Computed values

Cl-substituted H:Si(100)-(2×1) (5.1 Cl/nm² replacing H, originally one H per dimer atom), recoil ejection of SiCl from the surface, one run with SiCl recoiling as a unit at an initial 9.554 eV along the outward normal, bound to the surface by 3 Si–Si bonds, its Si starting 1.93 Å below the uppermost atom, 1.18 nm² supercell at 0 K / r2SCAN molecular dynamics / greatest force pulling the SiCl back: 4.81 eV/Å / rise of the SiCl at the greatest force: 1.17 Å / angle of its flight from the normal (as the SiCl comes clear): 41 degrees / kinetic energy of its lateral motion (as the SiCl comes clear): 0.29 eV / kinetic energy of its rotation and vibration (as the SiCl comes clear): 0.69 eV / kinetic energy of the slab (as the SiCl comes clear): 1.18 eV